{"formula": "Sn2GePb", "sg": "P-6m2", "case": "(10-10) plane strained biaxially by -0.8%", "xc": "r²SCAN", "unit-cell edge length c [Å]": 14.95, "density ρ [g cm⁻³]": 6.471, "mean distance to the closest neighbouring atom [Å]": 2.711, "shortest Pb–neighbor distance in the first coordination shell [Å]": 2.844, "longest Pb–X distance (X = first-shell neighbor) [Å]": 2.959, "strain perpendicular to the (10-10) plane [%]": 0.617}
{"formula": "trigonal Se", "sg": "P3121", "xc": "HSE06+D3", "unit-cell edge length c [Å]": 4.900, "density ρ [g cm⁻³]": 4.436, "mean distance to the closest neighbouring atom [Å]": 2.349, "shortest Se–neighbor distance in the first coordination shell [Å]": 2.349, "longest Se–X distance (X = first-shell neighbor) [Å]": 2.349, "experiment": "a = 4.35, c = 4.95 Å (hexagonal, X-ray diffraction), density 4.808 g/cm³ (hexagonal, 299 K)"}
{"formula": "BS", "sg": "P-3m1", "xc": "r²SCAN+D3(BJ)", "remark": "doubtful: two programs disagree under rev-vdW-DF2", "unit-cell edge length c [Å]": 6.870}
{"formula": "Au12InSn2", "sg": "I4/m", "xc": "r²SCAN", "remark": "doubtful", "unit-cell edge length c [Å]": 12.47}